Computed values

We ran DFT-PBEsol on C_{O} (5-fold site) in tetragonal Ti4O5 (I4/m, #87) (5% C) and found that its density of states within about 0.4 eV of the Fermi energy is 0.400 states/eV per atom. We ran DFT-PBEsol on orthorhombic MnAg2SbSe4 (Pmn21, #31) and found that its density of states within about 0.4 eV of the Fermi energy is 0.306 states/eV per atom, its spin polarisation near the Fermi level is 77.09 % and its largest local spin magnetic moment μ_spin is 3.617 Bohr magnetons. When CaGe2P2 (R-3m) is calculated with DFT-HSE06, the density of states within about 0.4 eV of the Fermi energy is 0.079 states/eV per atom. We ran r2SCAN+rVV10 on Li_{Mn} in beta-MnNi (1 in 16) and found that its density of states within about 0.4 eV of the Fermi energy is 0.436 states/eV per atom, its spin polarisation near the Fermi level is -28.57 %, its cell spin magnetic moment is 71.62 Bohr magnetons and its largest local spin magnetic moment μ_spin is 3.814 Bohr magnetons. We ran r2SCAN+rVV10 on FeAuSb4 (P21/c) and found that its density of states within about 0.4 eV of the Fermi energy is 0.520 states/eV per atom. When orthorhombic WTi2Hf3 (Cmmm, #65) is calculated with DFT (LDA), the density of states within about 0.4 eV of the Fermi energy is 1.529 states/eV per atom. We ran DFT-r2SCAN on Mn_{Ni} (14-fold site) in tetragonal Al4Ni5Sc (P4/mmm, #123) (1 in 20) and found that its density of states within about 0.4 eV of the Fermi energy is 0.463 states/eV per atom. When hexagonal SnSc4C2Se (P-6m2, #187) is calculated with revTPSS, the density of states within about 0.4 eV of the Fermi energy is 0.247 states/eV per atom.